crystal & symmetry & theory & result \\
\hline
NiCoIn & #194 & PBE & density of states within about 0.2 eV of the Fermi level 1.265 states/eV per atom; spin polarisation near the Fermi level -47.80 %; largest spin moment on one atom 0.789 μB \\
Li$_{2}$PbNBi & #99 & LDA (VWN) & density of states within about 0.2 eV of the Fermi level 0.112 states/eV per atom \\